t-Hf0.5Zr0.5O2:Ga (P42/nmc) with 6.25% Ga on the cation sublattice and 1.56% charge-compensating V_O on the O sublattice (clamped to the polar phase's (111) plane at 0% biaxial strain, in its own lowest orientation, one quasi-random Hf15Zr15Ga2O63 cell) was studied in r2SCAN+rVV10 (remark: the tetragonal cell is distorted, and is tetragonal only on average), where its effective coordination number of Ga equals 4.0, its mean bond length of gallium atoms equals 1.892 Å, its effective coordination number of Hf equals 6.3, its mean bond length of hafnium atoms equals 2.122 Å, its effective coordination number of Zr equals 6.5 and its mean bond length of zirconium atoms equals 2.147 Å.